Calculated properties

NbCl5 adsorbed on the (0001) face of β-Si3N4 carrying 6.0 × 10¹⁴ cm⁻² NH2 and 6.0 × 10¹⁴ cm⁻² NH, undissociated, 0.67 molecules/nm²; HSE06-D3//r2SCAN+rVV10 (remark: not checked against measurements); ΔE_ads (negative means binding): -1.62 eV
CO adsorbed on H-terminated Si(111), with one H on each top Si atom, undissociated, 0.87 molecules/nm²; RPA+rSE@PBEsol//r2SCAN+rVV10 (remark: not checked against measurements); ΔE_ads (negative means binding): -0.07 eV
Zn(C2H5)2 adsorbed on Ir(111) precovered with 15.5 Zn per nm², 1.03 nm² cell; rev-vdW-DF2 (remark: this method missed its lab check on clean surfaces); binding energy to the surface (negative if bound): -0.46 eV
CH2CHCHCH2 adsorbed on Rh(111); rev-vdW-DF2 (remark: this method missed its lab check); binding energy to the surface (negative if bound): -2.32 eV; formation energy ΔE_f with respect to gaseous CH4 and H2: 2.45 eV
SiF4 adsorbed on fluorinated wurtzite ZnO(10-10), with 11.9 F per nm², coverage 0.75 per nm², intact; ωB97M-V//r2SCAN+rVV10 (remark: not checked against measurements; distant slab atoms move, so it may depend on the cell's size; the surface is metastable, as it has a lower form; a bond of the surface opens); ΔE_ads (negative means binding): -0.70 eV
AlMeCl2 adsorbed on Ru(0001), with a full layer of H in fcc hollows, coverage 0.99 per nm², intact; vdW-DF2 (remark: not checked against measurements; counts from the monomer, though the vapour can be largely dimers); ΔE_ads (negative means binding): -0.45 eV
EtSH adsorbed on bare Pt(111), coverage 0.94 per nm², intact; vdW-DF2 (remark: the same calculation in r2SCAN+rVV10 missed its lab check); ΔE_ads (negative means binding): -1.07 eV
Hf(NEt2)4 adsorbed on bare β-Mo2N(001), undissociated, 0.69 molecules/nm²; r2SCAN+rVV10 (remark: this method missed its lab check; the surface is metastable, as it has a lower form); ΔE_ads (negative means binding): -3.25 eV
iPrOH adsorbed on amorphous SiO2 with 4.1 F per nm², undissociated, 0.69 molecules/nm²; r2SCAN+rVV10 (remark: not checked against measurements; one small patch, and a learned potential made the glass; the surface is metastable, as it has a lower form); ΔE_ads (negative means binding): -0.57 eV
HCHO adsorbed at the Si-terminated (011) face of MnP-structured RhSi, with axes b < a < c; rev-vdW-DF2 (remark: this method missed its lab check); binding energy to the surface (negative if bound): -1.63 eV; ΔE_form with CH4, H2O and H2 gases as the energy reference: 0.71 eV
H2O adsorbed on OH-terminated amorphous HfO2 (6.7 OH nm⁻²), undissociated, 0.84 molecules/nm²; RPBE-D3//r2SCAN+rVV10 (remark: not checked against measurements; one small patch, and a learned potential made the glass); ΔE_ads (negative means binding): -0.66 eV
WF6 adsorbed on GaN(0001), with OH on three in four of the top Ga atoms and H2O on the rest, coverage 0.95 per nm², intact; HSE06-D3//r2SCAN+rVV10 (remark: not checked against measurements; the slab has an unscreened polarization field; the surface is metastable, as it has a lower form; a bond of the surface opens); ΔE_ads (negative means binding): -1.71 eV
NHNH adsorbed on Mo(111); optB88-vdW//rev-vdW-DF2 (remark: the same calculation in rev-vdW-DF2 missed its lab check); binding energy to the surface (negative if bound): -2.99 eV; formation energy ΔE_f with respect to gaseous NH3 and H2: 0.18 eV
SiF3N(CH3)2 adsorbate on TaSi2(10-12), Si-terminated; rev-vdW-DF2 (remark: this method missed its lab check); binding energy to the surface (negative if bound): -0.58 eV; formation energy referenced to gas-phase CH4, NH3, SiH4, HF and H2: -3.15 eV
SiF4 adsorbed on bare Co(0001), coverage 1.19 per nm², intact; r2SCAN+rVV10 in VASP (remark: this method missed its lab check); ΔE_ads (negative means binding): -0.32 eV
atomic Br adsorbate/Al3Sc(111) (mixed Al/Sc termination); rev-vdW-DF2 (remark: this method missed its lab check); binding energy to the surface (negative if bound): -3.55 eV; formation energy ΔE_f with respect to gaseous HBr and H2: -1.87 eV
C2H4 adsorbed on Si-terminated ZrSi2(021) (axes c < a < b); RPBE//rev-vdW-DF2 (remark: the same calculation in rev-vdW-DF2 missed its lab check); binding energy to the surface (negative if bound): -0.53 eV; formation energy ΔE_f with respect to gaseous CH4 and H2: 1.90 eV
HfCp2Cl2 adsorbed on 4H-SiC(0001), with one OH on each top Si atom, coverage 1.02 per nm², intact; RPBE-D3//r2SCAN+rVV10 (remark: not checked against measurements; an idealized termination); ΔE_ads (negative means binding): -0.65 eV
SiH2(NHtBu)2 adsorbed on Si0.5Ge0.5(100)-(2×1), with one H on each dimer atom, undissociated, 0.41 molecules/nm²; HSE06-D3//r2SCAN+rVV10 (remark: not checked against measurements; one random arrangement of the alloy); ΔE_ads (negative means binding): -0.69 eV
adsorbed C2H2 on Al/Ir-terminated IrAl(110); r2SCAN+rVV10//rev-vdW-DF2 (remark: the same calculation in rev-vdW-DF2 missed its lab check); binding energy to the surface (negative if bound): -3.10 eV; formation energy ΔE_f with respect to gaseous CH4 and H2: 1.81 eV
Cu(111) with adsorbed O2; optB88-vdW//rev-vdW-DF2 (remark: the same calculation in rev-vdW-DF2 missed its lab check); binding energy to the surface (negative if bound): -1.06 eV; formation energy ΔE_f with respect to gaseous H2O and H2: 3.71 eV
HCOOH on hydroxylated anatase TiO2(001) with 4.7 terminal OH per nm², undissociated, 0.78 molecules/nm²; RPBE-D3//r2SCAN+rVV10 (remark: not checked against measurements; the real surface's reconstruction is left out); ΔE_ads (negative means binding): -0.69 eV
Si2Cl6 on fluorinated α-Al2O3(0001) with 15.3 bridging F/nm², undissociated, 0.73 molecules/nm²; ωB97M-V//r2SCAN+rVV10 (remark: not checked against measurements); ΔE_ads (negative means binding): -0.47 eV
AlCl3 adsorbed on bare Ge(111), with adatoms and rest atoms (2×2), coverage 0.60 per nm², intact; RPBE-D3//r2SCAN+rVV10 (remark: the same calculation in r2SCAN+rVV10 missed its lab check; counts from the monomer, though the vapour can be largely dimers); ΔE_ads (negative means binding): -1.49 eV